YPtCrO5 (P2_1/c) was studied in r2SCAN+U, where its cell volume per atom equals 11.3 Å3/atom.

Within r2SCAN, the (0001) surface of ZrTi3Cr2Mn6 (P3m1) is found to have a surface energy of 2.37 J/m^2.

Within r2SCAN+rVV10, CoAu2Te5 (P-1) is found to have a ρ of 8.66 g/cm³, a decomposition energy (negative if stable) of 25 meV per atom, a cohesive energy per atom of 3.24 eV atom⁻¹ and a DOS at the Fermi level of 0.23 per eV per atom.

barium monoxide (P-43m) was studied in r2SCAN, where its cell volume per atom equals 29.9 Å3/atom.